With LDA, we obtain for TiNbSe3Te [P3m1, no. 156] an average DOS within approximately ±0.2 eV of the Fermi level of 0.881 states/eV per atom. Calculations on Cu2AgF3 [P-3m1] with GGA-PBEsol yield a mean atomic volume of 12 Å3/atom. Calculations on HfZrNbN3 [Imm2] with GGA-PBE yield a unit-cell edge length a of 3.195 Å, a cell parameter along the b axis of 4.498 Å, a c lattice constant of 9.624 Å, a density of 9.717 g/cc, an average distance from each atom to its closest neighbor of 2.237 Å and a minimum first-shell distance around Hf of 2.215 Å. Calculations on PbSiAs2 [R3m, no. 160] with PBEsol+D3(BJ) yield a Fermi-level density of states of 0.192 states/eV per atom.